Calculations on the [Ru(HO2)2(H2O)4]2+ cation in aqueous media (octahedral, triplet, ligand bound by 2 O, protonated at O ×2; ligand, in any protonation state: peroxide) with ωB97M-V/SMD//B3LYP-D4 with no outer waters (remark: a ligand is largely a radical, so the oxidation state is only formal) yield a lowest Wiberg bond order from Ru to the ligand's O of 0.82, a highest Wiberg bond order from Ru to the ligand's O of 0.83, a lowest Wiberg bond order from Ru to water of 0.29 and a highest Wiberg bond order from Ru to water of 0.36.